GGA-PBEsol gives CuAgPt in P3m1, no. 156 a compression modulus of 186 GPa.
HSE06+D3(BJ) predicts that Hf₃SSe₄Te in P3m1, no. 156 has a compression modulus of 41 GPa.
PET-MAD-S 1.6 (machine-learned potential) predicts that ZnNa₃F₆ in C2/m, no. 12 has a compression modulus of 52 GPa.
GGA-PBEsol gives TiZr2N in Immm a compression modulus of 149 GPa.
PET-OMat-S (machine-learned potential) gives NbMoGe2 in P3m1 a compression modulus of 168 GPa.
PET-MAD-S 1.6 (machine-learned potential) gives BaCuAgSnS3Se in P1 a compression modulus of 36 GPa.
HSE06 hybrid DFT predicts that In₂RbCsO₂ in Cm, no. 8 has a compression modulus of 21 GPa.
PET-OMat-S (machine-learned potential) gives Na2Al2SeS3 in P1 a compression modulus of 15 GPa.
GGA-PBEsol predicts that BaP in C2/m, no. 12 has a compression modulus of 39 GPa.
GGA-PBEsol gives HgMgNaSb in F4̄3m, no. 216 a compression modulus of 41 GPa.
GGA-PBEsol predicts that AlNiRuMg in F4̄3m, no. 216 has a compression modulus of 156 GPa.
PET-OMat-S (machine-learned potential) predicts that PtTa₄ in C2/m, no. 12 has a compression modulus of 203 GPa.
GGA-PBEsol gives SbScO₃ in R3m, no. 160 a compression modulus of 86 GPa.
GGA-PBEsol predicts that Nb4Al3 in P6/mmm has a compression modulus of 165 GPa.
PET-OMAD-S (machine-learned potential) gives CaSr₃N₂Br₂ in Pm, no. 6 a compression modulus of 49 GPa.
GGA-PBEsol predicts that Ru₃Ni in C2/m, no. 12 has a compression modulus of 312 GPa.
GGA-PBEsol predicts that In₂Ca₂I₃Cl₃ in Cm, no. 8 has a compression modulus of 17 GPa.
GGA-PBEsol gives Al₂YLa in P4/mmm, no. 123 a compression modulus of 61 GPa.
GGA-PBEsol gives Sn₂Al₃AgCa₃ in P6̄2m, no. 189 a compression modulus of 56 GPa.
PET-OMAD-S (machine-learned potential) gives SnInAu in F4̄3m, no. 216 a compression modulus of 67 GPa.
GGA-PBEsol gives Lu2InSe in R-3m a compression modulus of 74 GPa.
GGA-PBEsol predicts that MoGeSi in F222, no. 22 has a compression modulus of 195 GPa.
HSE06 hybrid DFT predicts that W₃Nb₂Al in P4/mmm, no. 123 has a compression modulus of 235 GPa.
PET-OMAD-S (machine-learned potential) predicts that BaO (barium oxide) in F4̄3m, no. 216 has a compression modulus of 50 GPa. In experiments on BaO (Fm-3m), the bulk modulus is 74.06 GPa (298 K, isothermal).